DFT results

BiAsN$_2$F$_2$ [C2/c], [001]–[010] shear strain: +1.5%
functional: PBE+D3(BJ)
remark: doubtful: the k-points may have missed a band edge, or a crossing of bands
m$_h$* (harmonic average over directions): 0.703 mₑ

NiO$_8$I$_2$, 2D slab
functional: HSEsol
E$_{vac}$ − E$_{CBM}$: 6.82 eV